DFT results

- rhombohedral Cu2Mo3O12 (R-3c, No. 167), bands: r2scan: constrained RPA (on r2SCAN's bands without spin) Hubbard parameter U of the frontier d bands in the constrained random-phase approximation 1.9 eV, cRPA Hund's coupling J for the frontier d bands 0.29 eV, cRPA U/W ratio of the frontier d bands 3.65, interionic electron-transfer cost normalised to the hopping-induced spread of the orbitals 3.65
- pyrochlore O7V2Y2, bands: r2scan: constrained RPA (on r2SCAN's bands without spin) Hubbard parameter U of the frontier d bands in the constrained random-phase approximation 3.4 eV, cRPA Hund's coupling J for the frontier d bands 0.44 eV, cRPA U/W ratio of the frontier d bands 2.55, interionic electron-transfer cost normalised to the hopping-induced spread of the orbitals 2.39